Calculated properties

* reaction Ru(cymene)* → Ru(cyclo[C(CH(CH2)(CH3))CHCHC(CH3)CHCH])* + H* on Ru(10-15), cymene: p-cymene: harmonic transition-state theory on optB88-vdW//rev-vdW-DF2 (remark: the same calculation in rev-vdW-DF2 missed its lab check on barriers; an adsorbate's ring lies on the surface, and has nearly left its metal) base-10 logarithm of the forward reaction rate constant in s⁻¹ at 200 °C 9.5, base-10 logarithm of the forward reaction rate constant in s⁻¹ at 300 °C 10.1, base-10 logarithm of the forward reaction rate constant in s⁻¹ at 400 °C 10.6
* reaction Mo((CH3)3CN)2(N(CH3)2)2* → Mo((CH3)3CN)(N(CH3)2)2* + (CH3)3CN* on Mo(321) precovered with 1.8 (CH3)3CN per nm², simulation cell of 1.67 nm² in the surface plane: harmonic transition-state theory on r2SCAN+rVV10//rev-vdW-DF2 (remark: the same calculation in rev-vdW-DF2 missed its lab check on clean surfaces' barriers; it may split as it lands; may be too fast, as any rise to the separated fragments isn't counted) base-10 logarithm of the forward reaction rate constant in s⁻¹ at 200 °C 5.7, base-10 logarithm of the forward reaction rate constant in s⁻¹ at 300 °C 6.8, base-10 logarithm of the forward reaction rate constant in s⁻¹ at 400 °C 7.5
* the reaction Al(N(CH3)2)F* → Al(N(CH3)2)* + F* on Al-terminated Ni2Al3(10-11): harmonic transition-state theory on rev-vdW-DF2 (remark: this method missed its lab check on barriers) base-10 logarithm of the forward reaction rate constant in s⁻¹ at 200 °C 5.1, base-10 logarithm of the forward reaction rate constant in s⁻¹ at 300 °C 6.3, base-10 logarithm of the forward reaction rate constant in s⁻¹ at 400 °C 7.2, base-10 logarithm of the per-site reverse rate constant in s⁻¹ at 300 °C and unit coverages 7.4
* elementary step chd* → cyclo[CH$_{2}$CHCHCHCHCH]* + H* on Ir(111) with coadsorbed CO at 5.8 per nm², 1.03 nm² cell, chd: 1,3-cyclohexadiene: harmonic transition-state theory on RPBE//rev-vdW-DF2 (remark: the layer rearranges into a higher form than its reference, and a lower one may exist; may be too fast, as any rise to the separated fragments isn't counted; the reactant is unbound in this method, so this means little) base-10 logarithm of the forward reaction rate constant in s⁻¹ at 200 °C 6.0, base-10 logarithm of the forward reaction rate constant in s⁻¹ at 300 °C 7.2, base-10 logarithm of the forward reaction rate constant in s⁻¹ at 400 °C 8.1
* formation of AlCl2* and Cl* from AlCl3* on the Al/Ir-terminated IrAl(110) slab with CH2CHCH2 preadsorbed at a surface density of 2.9 nm⁻², slab cell with a surface area of 1.02 nm²: harmonic transition-state theory on optB88-vdW//rev-vdW-DF2 (remark: the same calculation in rev-vdW-DF2 missed its lab check on clean surfaces' barriers; the saddle has no imaginary mode on a rigid slab; may be too fast, as any rise to the separated fragments isn't counted) base-10 logarithm of the forward reaction rate constant in s⁻¹ at 200 °C 6.7, base-10 logarithm of the forward reaction rate constant in s⁻¹ at 300 °C 7.7, base-10 logarithm of the forward reaction rate constant in s⁻¹ at 400 °C 8.4, log10 of the reactive sticking coefficient at 300 °C, neglecting site blocking by the layer 0.0
* I transfer from adsorbed SiI$_{2}$N(C(CH$_{3}$)(NCH(CH$_{3}$)$_{2}$))(CH(CH$_{3}$)$_{2}$) to the Co/Si-terminated CoSi$_{2}$(110) surface (forming SiIN(C(CH$_{3}$)(NCH(CH$_{3}$)$_{2}$))(CH(CH$_{3}$)$_{2}$)* and I*): harmonic transition-state theory on rev-vdW-DF2 (remark: this method missed its lab check on barriers; the saddle has no imaginary mode on a rigid slab) base-10 logarithm of the forward reaction rate constant in s⁻¹ at 200 °C 11.0, base-10 logarithm of the forward reaction rate constant in s⁻¹ at 300 °C 11.3, base-10 logarithm of the forward reaction rate constant in s⁻¹ at 400 °C 11.5, base-10 logarithm of the per-site reverse rate constant in s⁻¹ at 300 °C and unit coverages 8.7
* reaction Ti(C6H6)2* → Ti(C6H6)* + C6H6* on Si-terminated C54-TiSi2(111) precovered with 1.7 C6H6 per nm², simulation cell of 1.82 nm² in the surface plane: harmonic transition-state theory on RPBE//rev-vdW-DF2 (remark: the path may rise further; only an estimate, as no saddle converged; may be too fast, as any rise to the separated fragments isn't counted; the reactant is unbound in this method, so this means little) base-10 logarithm of the forward reaction rate constant in s⁻¹ at 200 °C 5.5, base-10 logarithm of the forward reaction rate constant in s⁻¹ at 300 °C 6.9, base-10 logarithm of the forward reaction rate constant in s⁻¹ at 400 °C 7.9
* AlH(CH3)2F* + RuF4* -> Ru(CH3)F4* + AlH(CH3)F* on Al/Ru-terminated RuAl (110): harmonic transition-state theory on RPBE//rev-vdW-DF2 (remark: only an estimate, as no saddle converged) log10 of the forward rate constant in site⁻¹ s⁻¹ at 200 °C and unit coverages 0.0, log10 of the forward rate constant in site⁻¹ s⁻¹ at 300 °C and unit coverages 2.2, log10 of the forward rate constant in site⁻¹ s⁻¹ at 400 °C and unit coverages 3.8, base-10 logarithm of the per-site reverse rate constant in s⁻¹ at 300 °C and unit coverages -2.7
* the reaction CCHCHCHC* → CHCHC* + CHC* on Al-terminated D023-ZrAl3(110): harmonic transition-state theory on optB88-vdW//rev-vdW-DF2 (remark: the same calculation in rev-vdW-DF2 missed its lab check on barriers) base-10 logarithm of the forward reaction rate constant in s⁻¹ at 200 °C 0.4, base-10 logarithm of the forward reaction rate constant in s⁻¹ at 300 °C 2.6, base-10 logarithm of the forward reaction rate constant in s⁻¹ at 400 °C 4.1, base-10 logarithm of the per-site reverse rate constant in s⁻¹ at 300 °C and unit coverages 5.2
* reaction SiH4* + Cl* → SiH3* + HCl* on Ru/Si-terminated CsCl-type RuSi(110) precovered with 7.2 Cl per nm², simulation cell of 0.97 nm² in the surface plane: harmonic transition-state theory on rev-vdW-DF2 (remark: this method missed its lab check on clean surfaces' barriers; the surface itself rearranges; the layer rearranges into a higher form than its reference, and a lower one may exist) log10 of the forward rate constant in site⁻¹ s⁻¹ at 200 °C and unit coverages 5.8, log10 of the forward rate constant in site⁻¹ s⁻¹ at 300 °C and unit coverages 7.1, log10 of the forward rate constant in site⁻¹ s⁻¹ at 400 °C and unit coverages 8.0
* Rh(hfac)(CO)$_{2}$* → Rh(CF$_{3}$C(O)CC(CF$_{3}$)O)(CO)$_{2}$* + H* step on a rhodium(211) surface precovered with 5.6 CO per nm², 1.78 nm² cell, hfac: hexafluoroacetylacetonate: harmonic transition-state theory on r2SCAN+rVV10//rev-vdW-DF2 (remark: the same calculation in rev-vdW-DF2 missed its lab check on clean surfaces' barriers; the slab's lower magnetic state isn't used; may be too fast, as any rise to the separated fragments isn't counted) base-10 logarithm of the forward reaction rate constant in s⁻¹ at 200 °C 4.2, base-10 logarithm of the forward reaction rate constant in s⁻¹ at 300 °C 5.9, base-10 logarithm of the forward reaction rate constant in s⁻¹ at 400 °C 7.1, log10 of the reactive sticking coefficient at 300 °C, neglecting site blocking by the layer 0.0
* reaction Mo((CH3)3CN)2(N(CH3)2)2* → Mo((CH3)3CN)2(CH3NCH2)(N(CH3)2)* + H* on Mo/Si-terminated tetragonal MoSi2(110): harmonic transition-state theory on optB88-vdW//rev-vdW-DF2 (remark: the same calculation in rev-vdW-DF2 missed its lab check on barriers) base-10 logarithm of the forward reaction rate constant in s⁻¹ at 200 °C 10.0, base-10 logarithm of the forward reaction rate constant in s⁻¹ at 300 °C 10.5, base-10 logarithm of the forward reaction rate constant in s⁻¹ at 400 °C 10.9, base-10 logarithm of the per-site reverse rate constant in s⁻¹ at 300 °C and unit coverages 9.7, log10 of the reaction probability per gas-surface collision at 300 °C 0.0
* decomposition of surface-bound N$_{2}$H$_{4}$ to 2 surface-bound NH$_{2}$ fragments on the Pt(111) facet: harmonic transition-state theory on rev-vdW-DF2 (remark: this method missed its lab check on barriers; only an estimate, as no saddle converged) base-10 logarithm of the forward reaction rate constant in s⁻¹ at 200 °C 7.0, base-10 logarithm of the forward reaction rate constant in s⁻¹ at 300 °C 7.9, base-10 logarithm of the forward reaction rate constant in s⁻¹ at 400 °C 8.5, base-10 logarithm of the per-site reverse rate constant in s⁻¹ at 300 °C and unit coverages 2.6, log10 of the reaction probability per gas-surface collision at 300 °C 0.0
* the reaction Ti(CH3)Cl3* + SiI3* → Ti(CH3)Cl2* + SiClI3* on Si/Ti-terminated Ti5Si3(0001): harmonic transition-state theory on optB88-vdW//rev-vdW-DF2 (remark: the same calculation in rev-vdW-DF2 missed its lab check on barriers; the program warned about an electronic state; only an estimate, as no saddle converged) log10 of the forward rate constant in site⁻¹ s⁻¹ at 200 °C and unit coverages -4.2, log10 of the forward rate constant in site⁻¹ s⁻¹ at 300 °C and unit coverages -1.2, log10 of the forward rate constant in site⁻¹ s⁻¹ at 400 °C and unit coverages 0.9
* reaction HfHCp(NH)Cl* → HfHCp(NH)* + Cl* on Hf/N-terminated HfN(100): harmonic transition-state theory on rev-vdW-DF2 (remark: this method missed its lab check on barriers) base-10 logarithm of the forward reaction rate constant in s⁻¹ at 200 °C 10.1, base-10 logarithm of the forward reaction rate constant in s⁻¹ at 300 °C 10.5, base-10 logarithm of the forward reaction rate constant in s⁻¹ at 400 °C 10.8, base-10 logarithm of the per-site reverse rate constant in s⁻¹ at 300 °C and unit coverages 9.6
* surface reaction Al(CH$_{3}$)$_{2}$Cl(ads) → Al(CH$_{3}$)$_{2}$(ads) + Cl(ads) on Al/Ni-terminated NiAl(110) initially covered with CO at 8.5 per nm², simulation cell of 0.94 nm² in the surface plane: harmonic transition-state theory on rev-vdW-DF2 (remark: this method missed its lab check on clean surfaces' barriers; the saddle has no imaginary mode on a rigid slab; may be too fast, as any rise to the separated fragments isn't counted) base-10 logarithm of the forward reaction rate constant in s⁻¹ at 200 °C 9.3, base-10 logarithm of the forward reaction rate constant in s⁻¹ at 300 °C 9.9, base-10 logarithm of the forward reaction rate constant in s⁻¹ at 400 °C 10.4
* reaction H2* + Cl* → HCl* + H* on Si-terminated NiSi2(111) precovered with 9.5 Cl per nm², simulation cell of 1.15 nm² in the surface plane: harmonic transition-state theory on rev-vdW-DF2 (remark: this method missed its lab check on clean surfaces' barriers; the surface itself rearranges; the barrier may be too high, as the path starts above the reactants' lowest state; the layer rearranges into a higher form than its reference, and a lower one may exist; DFT didn't follow the whole path) log10 of the forward rate constant in site⁻¹ s⁻¹ at 200 °C and unit coverages -9.3, log10 of the forward rate constant in site⁻¹ s⁻¹ at 300 °C and unit coverages -5.9, log10 of the forward rate constant in site⁻¹ s⁻¹ at 400 °C and unit coverages -3.6, base-10 logarithm of the per-site reverse rate constant in s⁻¹ at 300 °C and unit coverages -4.6
* reaction Si2H6* → 2 SiH3* on Co/Si-terminated CoSi(100) precovered with 2.6 acac per nm², 1.56 nm² cell, acac: acetylacetonate: harmonic transition-state theory on rev-vdW-DF2 (remark: this method missed its lab check on clean surfaces' barriers; the surface itself rearranges; the layer rearranges into a higher form than its reference, and a lower one may exist; it may split as it lands; the barrier may be too high, as the path starts above the reactants' lowest state) base-10 logarithm of the forward reaction rate constant in s⁻¹ at 200 °C -0.8, base-10 logarithm of the forward reaction rate constant in s⁻¹ at 300 °C 1.6, base-10 logarithm of the forward reaction rate constant in s⁻¹ at 400 °C 3.3
* the reaction Al(C2H5)2I* → Al(C2H5)I* + C2H5* on Al/Cu-terminated η2-CuAl(001) (axes b < c < a): harmonic transition-state theory on r2SCAN+rVV10//rev-vdW-DF2 (remark: the same calculation in rev-vdW-DF2 missed its lab check on barriers) base-10 logarithm of the forward reaction rate constant in s⁻¹ at 200 °C 10.5, base-10 logarithm of the forward reaction rate constant in s⁻¹ at 300 °C 10.9, base-10 logarithm of the forward reaction rate constant in s⁻¹ at 400 °C 11.1, base-10 logarithm of the per-site reverse rate constant in s⁻¹ at 300 °C and unit coverages 10.3, log10 of the reaction probability per gas-surface collision at 300 °C 0.0
* surface reaction SiH$_{3}$I(a) → SiH$_{2}$I(a) + H(a) on the Si termination of HfSi(210) (unit cell axes b < c < a): harmonic transition-state theory on rev-vdW-DF2 (remark: this method missed its lab check on barriers; the barrier may be far too high, as the path may not begin at the reactant's lowest pose; it probably has a faster way to split) base-10 logarithm of the forward reaction rate constant in s⁻¹ at 200 °C 8.6, base-10 logarithm of the forward reaction rate constant in s⁻¹ at 300 °C 9.5, base-10 logarithm of the forward reaction rate constant in s⁻¹ at 400 °C 10.0, base-10 logarithm of the per-site reverse rate constant in s⁻¹ at 300 °C and unit coverages 9.4, log10 of the reaction probability per gas-surface collision at 300 °C 0.0
* reaction Sc(Me-amd)Cp2* → Sc(CH3NC(CH3)NCH2)Cp2* + H* on Sc/Si-terminated ScSi(010) (axes c < a < b), Me-amd: N,N'-dimethylacetamidinate: harmonic transition-state theory on rev-vdW-DF2 (remark: this method missed its lab check on barriers; an adsorbate's ring lies on the surface, and has nearly left its metal; further bonds break past the saddle) base-10 logarithm of the forward reaction rate constant in s⁻¹ at 200 °C 3.8, base-10 logarithm of the forward reaction rate constant in s⁻¹ at 300 °C 5.5, base-10 logarithm of the forward reaction rate constant in s⁻¹ at 400 °C 6.6, base-10 logarithm of the per-site reverse rate constant in s⁻¹ at 300 °C and unit coverages 3.8
* reaction TaCp(NH)* → TaCpN* + H* on N-terminated ε-TaN(10-11): harmonic transition-state theory on RPBE//rev-vdW-DF2 (remark: the barrier may be too low, as DFT didn't follow the whole path) base-10 logarithm of the forward reaction rate constant in s⁻¹ at 200 °C 6.8, base-10 logarithm of the forward reaction rate constant in s⁻¹ at 300 °C 7.9, base-10 logarithm of the forward reaction rate constant in s⁻¹ at 400 °C 8.7, base-10 logarithm of the per-site reverse rate constant in s⁻¹ at 300 °C and unit coverages 1.5